formula & symmetry & system & theory & result & experimental value \\
\hline
HfPdNiAl & F$\bar{4}$3m, cubic & - & r2SCAN meta-GGA & reflectance at 589 nm 37.99 %; refractive index at 589 nm 2.707; extinction coefficient at 589 nm 1.929; refractive index at 193 nm 1.972; extinction coefficient at 193 nm 2.139 & - \\
tetragonal WB & - & +3% uniaxial strain along [100] & r2SCAN meta-GGA & reflectance at 589 nm 62.26 %; refractive index at 589 nm 3.555; extinction coefficient at 589 nm 4.115; refractive index at 193 nm 2.389; extinction coefficient at 193 nm 2.535 & - \\
Cu$_7$Si$_2$ & P$\bar{3}$m1, trigonal & at 12 GPa & r2SCAN-L & reflectance at 589 nm 39.93 %; refractive index at 589 nm 2.035; extinction coefficient at 589 nm 2.083; refractive index at 193 nm 1.668; extinction coefficient at 193 nm 1.924 & - \\
SnMoSe$_4$ & Cm, monoclinic & - & MVS & reflectance at 589 nm 40.08 %; refractive index at 589 nm 2.762; extinction coefficient at 589 nm 2.070; refractive index at 193 nm 1.981; extinction coefficient at 193 nm 2.415 & - \\
ZrS$_2$ & P6$_3$/mmc, hexagonal & - & rev-vdW-DF2 & reflectance at 589 nm 24.48 %; refractive index at 589 nm 2.540; extinction coefficient at 589 nm 0.960; refractive index at 193 nm 1.935; extinction coefficient at 193 nm 2.015 & ZrS2 (P-3m1): refractive index 1.74 (along c) \\
LiCoN & Pmn2$_1$, orthorhombic & +1.5% biaxial strain in the (010) plane & r2SCAN meta-GGA & reflectance at 589 nm 54.15 %; refractive index at 589 nm 3.185; extinction coefficient at 589 nm 3.205; refractive index at 193 nm 1.705; extinction coefficient at 193 nm 1.500 & - \\
Hg$_8$S$_3$O$_2$SeTe$_2$ & Pmm2, orthorhombic & on the lattice of Cd8S3O2SeTe2 & DFT (PBEsol) & reflectance at 589 nm 29.01 %; refractive index at 589 nm 2.848; refractive index at 193 nm 1.643; extinction coefficient at 193 nm 1.788 & - \\
Hf$_2$V$_3$Os & R$\bar{3}$m, rhombohedral & - & BEEF-vdW & reflectance at 589 nm 66.17 %; refractive index at 589 nm 3.342; extinction coefficient at 589 nm 4.546; refractive index at 193 nm 1.181; extinction coefficient at 193 nm 2.386 & - \\